BaMgF4 (Cmc21) | r2SCAN meta-GGA | maximum effective transverse piezoelectric coefficient e31,f 0.82 C/m2 | maximum energy harvesting figure of merit 5.7 GPa
cristobalite-type boron arsenate | r2SCAN meta-GGA (remark: signs depend on the cell's orientation) | piezoelectric tensor component e14 0.08 C/m2 | piezoelectric tensor component e15 0.17 C/m2 | piezoelectric tensor component e31 0.41 C/m2 | piezoelectric tensor component e36 0.42 C/m2
BiNiTaO6 (P42nm), at 600 K | r²SCAN+U | grain-interior phonon thermal conductivity parallel to a at 100 nm grain size 3.4 W/(m·K) | grain-interior phonon thermal conductivity parallel to b at 100 nm grain size 3.4 W/(m·K) | lattice thermal conductivity along the c axis within a single 100 nm grain 2.7 W/(m·K)
AlSiTe (R-3m), Al 2p3/2 core level | HSE06 hybrid DFT | core-level-to-VBM binding energy difference 73.52 eV